Calculated properties

| crystal | symmetry | functional | result |
|---|---|---|---|
| NaSb₂ | No. 12 | r2SCAN+rVV10 | hole mass (at 23° from [101]) 0.11 m_e; hole mass (along b) 0.47 m_e; hole mass (at 15° from [10−1]) 0.92 m_e |
| NiO₁₁P₄ | No. 14 | r2SCAN+U | mean Bader basin volume (Ni) 8.7 Å³; mean Bader basin volume (P) 2.9 Å³; mean Bader basin volume (O) 16.0 Å³ |